formula & space group & functional & shear modulus G [GPa] & modulus of elasticity in tension [GPa] \\
\hline
Sr-Sc-Zn compound SrScZn3 & R-3m, rhombohedral & r²SCAN+rVV10 & 23 & 59 \\
CsAs2S3 & Imm2 & r²SCAN+rVV10 & 3 & 7 \\